Computed values

Task: estimate the LAK ΔSCF on r2SCAN geometries result for a Ga atom (neighbours O at 1.83, 1.83 and 1.86 Å; H at 1.63 Å; nearest metal Zn at 3.09 Å; 1.63 Å from the defect) at an O vacancy holding two H (charge 0; as two H on metals; the missing O was bonded to 1 Ga and 2 Zn; nearest metals Zn at 1.7 Å, Ga at 2.2 Å, Zn at 2.6 Å, Zn at 3.3 Å and Ga at 3.7 Å) in a-InGaZnO4 at a low density of 5.53 g/cm³ (remark: not checked against measurements; a learned potential made the glass; includes a lasting rearrangement of the glass).
Answer: core-electron binding energy shift ΔCEBE of Ga 2p from the Ga mean in the defect-free film -0.44 eV